DFT results

The reaction SiH3(g) + H* → SiH4(g) (abstraction by a radical) at a surface Ge atom on Ge(001)-2x1:H (2.56 nm² cell) was studied in r2SCAN+rVV10, where its zero-point correction to ΔE_rxn, from the separated reactants to the separated products equals 0.07 eV.
The etch step (*CH2)(*O)2SiF + H(g) → (*CH2)(*O)SiF• + *OH (H• breaking the Si-O back bond, from the O side; CH2 in place of one of the site's O neighbours) on α-cristobalite SiO2(101) with 4.9 single silanols per nm² (1.63 nm² cell) was studied in r2SCAN+rVV10, where its ZPE(product) − ZPE(separated reactants) equals 0.24 eV.
The etch step (*Ge)(*Si)GeH2 + H(g) → (*Ge)GeH3 + *Si• (H• breaking the Ge-Si back bond, from the Ge side; once the site has reacted with 1 H2) on dimerized Si0.5Ge0.5(100)-(2×1) with all dimer atoms singly capped by hydrogen (at a site with one Ge that starts bonded to H at 1.53, H at 1.54, Si at 2.39 and Ge at 2.43 Å, whose 2.39 Å bond breaks, 1.22 nm² cell) was studied in r2SCAN+rVV10 (remark: one random arrangement of the alloy), where its ZPE(product) − ZPE(separated reactants) equals 0.19 eV.
Within r2SCAN+rVV10, the ligand transfer F* + Zn(acac)2 → acac* + ZnF(acac), which hands acac to the added Al atom (originally bonded to 5 F) on α-AlF3(01-12) decorated with a single added AlF3 unit (1.92 nm² cell) (remark: the product has a lower form) is found to have a change in zero-point energy from the separated reactants to the separated products of 0.00 eV.
Within r2SCAN+rVV10, the etch step F2(g) → F (on 1 C) + F (on 1 Si) (F2 breaking its F-F bond) on bare 4H-SiC(11-20) surface (1.07 nm² cell) is found to have a ZPE(product) − ZPE(separated reactants) of 0.07 eV.
The reaction Al-O + H2S → Al-SH + H-O of one molecule with one Al-O bond in vitreous LaAlO3 (at one 1.76 Å bond picked as typical, with the attacked Al bonded to 4 O, and the leaving O to 2 Al and 1 La at angles of 120° and 134° to the bond) was studied in r2SCAN+rVV10 (remark: a learned potential made the glass; other bonds change too; the molecule falls apart with no barrier; the attacked bond doesn't fully break), where its ZPE(products) − ZPE(free reactant molecule) − ZPE(empty glass) equals 0.19 eV.
The reaction Al-O + HCl → Al-Cl + H-O of one molecule with one Al-O bond in vitreous Al3O3N (at one 1.72 Å bond picked as typical, with the attacked Al bonded to 3 O and 1 N, and the leaving O to 3 Al at angles of 109° and 144° to the bond) was studied in r2SCAN+rVV10 (remark: a learned potential made the glass; other bonds change too; the molecule falls apart with no barrier; the attacked bond doesn't fully break), where its ZPE(products) − ZPE(free reactant molecule) − ZPE(empty glass) equals 0.19 eV.
Within r2SCAN+rVV10, the reaction Si-O + CH3OH → Si-OCH3 + H-O of one molecule with one Si-O bond in Si32C16O48H32 supercell representing OSG (SiCOH) with one CH2 bridge per three oxygen bridges (at one 1.62 Å bond picked as typical, with the attacked Si bonded to 3 O and 1 C, and the leaving O to 2 Si at an angle of 143° to the bond) (remark: the glass is a bond-switching model; other bonds change too) is found to have a ZPE(products) − ZPE(free reactant molecule) − ZPE(empty glass) of 0.10 eV.